First-principles data

CrSeI (Pmmn) by HSE -> theoretical band gap Eg 0.94 eV
Fe5Si (Cmmm) by HSE -> theoretical band gap Eg 0.00 eV